DFT results

compound & symmetry & method & result \\
\hline
Ca$_2$ScMgO & P4/mmm & r²SCAN & absorptive part of the interband relative permittivity at 3 eV 8.7; absorptive part of the interband relative permittivity at 5 eV 2.6 \\
Y3PtZn3Ge2 & P-62m & r²SCAN & absorptive part of the interband relative permittivity at 3 eV 17; absorptive part of the interband relative permittivity at 5 eV 8.9 \\
HfNb2Mo8 & C2/m & r²SCAN & absorptive part of the interband relative permittivity at 3 eV 22; absorptive part of the interband relative permittivity at 5 eV 18 \\
Sr$_3$Fe$_2$NbO$_9$ & P-3m1 & r²SCAN+U & absorptive part of the interband relative permittivity at 3 eV 2.6; absorptive part of the interband relative permittivity at 5 eV 2.8 \\
Sr$_2$NiGa$_3$ & Pmm2 & r²SCAN & absorptive part of the interband relative permittivity at 0.5 eV 55; absorptive part of the interband relative permittivity at 0.75 eV 34; absorptive part of the interband relative permittivity at 1 eV 33; absorptive part of the interband relative permittivity at 1.25 eV 15; absorptive part of the interband relative permittivity at 1.5 eV 12; absorptive part of the interband relative permittivity at 2 eV 11 \\
Sr$_2$NiGa$_2$ & C2/m & r²SCAN & absorptive part of the interband relative permittivity at 3 eV 6.9; absorptive part of the interband relative permittivity at 5 eV 3.8 \\
YbMnSb2 & P4/nmm & r²SCAN & absorptive part of the interband relative permittivity at 0.5 eV 67; absorptive part of the interband relative permittivity at 0.75 eV 54; absorptive part of the interband relative permittivity at 1 eV 18; absorptive part of the interband relative permittivity at 1.25 eV 14; absorptive part of the interband relative permittivity at 1.5 eV 14; absorptive part of the interband relative permittivity at 2 eV 12 \\
Ba2Au4ZnGa3 & P-4m2 & r²SCAN & absorptive part of the interband relative permittivity at 0.5 eV 58; absorptive part of the interband relative permittivity at 0.75 eV 33; absorptive part of the interband relative permittivity at 1 eV 32; absorptive part of the interband relative permittivity at 1.25 eV 27; absorptive part of the interband relative permittivity at 1.5 eV 29; absorptive part of the interband relative permittivity at 2 eV 22 \\
YIrCu & Imma & r²SCAN & absorptive part of the interband relative permittivity at 3 eV 14; absorptive part of the interband relative permittivity at 5 eV 7.3 \\
YRh2IrC & P4/mmm & r²SCAN & absorptive part of the interband relative permittivity at 0.5 eV 31; absorptive part of the interband relative permittivity at 0.75 eV 35; absorptive part of the interband relative permittivity at 1 eV 22; absorptive part of the interband relative permittivity at 1.25 eV 19; absorptive part of the interband relative permittivity at 1.5 eV 22; absorptive part of the interband relative permittivity at 2 eV 27 \\
C8H24Br3N4O4Pd & C2 & r²SCAN+rVV10 & absorptive part of the interband relative permittivity at 0.5 eV 0.00; absorptive part of the interband relative permittivity at 0.75 eV 0.00; absorptive part of the interband relative permittivity at 1 eV 0.00; absorptive part of the interband relative permittivity at 1.25 eV 0.01; absorptive part of the interband relative permittivity at 1.5 eV 0.08; absorptive part of the interband relative permittivity at 2 eV 0.13 \\
ScPt2In2 & Pmmn & r²SCAN & absorptive part of the interband relative permittivity at 0.5 eV 75; absorptive part of the interband relative permittivity at 0.75 eV 39; absorptive part of the interband relative permittivity at 1 eV 21; absorptive part of the interband relative permittivity at 1.25 eV 16; absorptive part of the interband relative permittivity at 1.5 eV 17; absorptive part of the interband relative permittivity at 2 eV 18 \\
Ca$_2$Ag$_6$Al$_3$ & R-3c & r²SCAN & absorptive part of the interband relative permittivity at 0.5 eV 69; absorptive part of the interband relative permittivity at 0.75 eV 58; absorptive part of the interband relative permittivity at 1 eV 54; absorptive part of the interband relative permittivity at 1.25 eV 40; absorptive part of the interband relative permittivity at 1.5 eV 27; absorptive part of the interband relative permittivity at 2 eV 16 \\
La$_5$AgGa$_4$ & P4/mmm & r²SCAN & absorptive part of the interband relative permittivity at 3 eV 9.5; absorptive part of the interband relative permittivity at 5 eV 6.6 \\
Pd$_4$Ag$_3$Te & I4/mmm & r²SCAN & absorptive part of the interband relative permittivity at 3 eV 9.7; absorptive part of the interband relative permittivity at 5 eV 5.5 \\
HfCr4Al & F-43m & r²SCAN & absorptive part of the interband relative permittivity at 0.5 eV 72; absorptive part of the interband relative permittivity at 0.75 eV 49; absorptive part of the interband relative permittivity at 1 eV 34; absorptive part of the interband relative permittivity at 1.25 eV 31; absorptive part of the interband relative permittivity at 1.5 eV 26; absorptive part of the interband relative permittivity at 2 eV 24 \\
Ba$_3$Pd$_4$In$_2$ & C2/m & r²SCAN & absorptive part of the interband relative permittivity at 3 eV 10; absorptive part of the interband relative permittivity at 5 eV 3.5 \\
Mg3SnN & Pm-3m & r²SCAN & absorptive part of the interband relative permittivity at 3 eV 9.4; absorptive part of the interband relative permittivity at 5 eV 11 \\
Pd$_6$CuZn$_5$ & Cmmm & r²SCAN & absorptive part of the interband relative permittivity at 0.5 eV 27; absorptive part of the interband relative permittivity at 0.75 eV 14; absorptive part of the interband relative permittivity at 1 eV 15; absorptive part of the interband relative permittivity at 1.25 eV 14; absorptive part of the interband relative permittivity at 1.5 eV 14; absorptive part of the interband relative permittivity at 2 eV 13 \\
Sr2Pt3Ga4Al & P-4m2 & r²SCAN & absorptive part of the interband relative permittivity at 0.5 eV 59; absorptive part of the interband relative permittivity at 0.75 eV 43; absorptive part of the interband relative permittivity at 1 eV 30; absorptive part of the interband relative permittivity at 1.25 eV 27; absorptive part of the interband relative permittivity at 1.5 eV 19; absorptive part of the interband relative permittivity at 2 eV 14 \\
ordered HgSe$_{0.5}$S$_{0.5}$ & P-4m2 & r²SCAN+rVV10 & absorptive part of the interband relative permittivity at 3 eV 6.9; absorptive part of the interband relative permittivity at 5 eV 5.1 \\
Zr4SbAs2P & P-6m2 & r²SCAN & absorptive part of the interband relative permittivity at 3 eV 11; absorptive part of the interband relative permittivity at 5 eV 9.5 \\
Y$_6$Pt$_2$Sn & Immm & r²SCAN & absorptive part of the interband relative permittivity at 3 eV 10; absorptive part of the interband relative permittivity at 5 eV 7.6 \\
Pt$_3$InO$_6$ & Cmmm & r²SCAN & absorptive part of the interband relative permittivity at 3 eV 7.3; absorptive part of the interband relative permittivity at 5 eV 7.6 \\